Calculations on Pb2ZrHfO6 (space group R3m, rhombohedral) with DFT (PBEsol) yield a m_e* of 0.35 mₑ. Calculations on Th2Ag (space group I4/mcm) (on the lattice of Th2In) with r2SCAN+D3(BJ)-ATM yield a mean density of states in a window of roughly ±0.2 eV centred on E_F of 1.324 states/eV per atom. Calculations on Li2CoNiO4 (space group P-3m1, trigonal) with DFT (PBEsol) (remark: doubtful: it includes the strain energy of another functional's geometry) yield an E_f of -1.37 eV atom⁻¹. Measurements on GaAs (F-43m) find a bulk modulus of 74.66 GPa (298 K, isothermal). With PBE+D3, we obtain for wurtzite gallium(III) arsenide (space group P6_3mc, hexagonal) a B_0 of 67 GPa.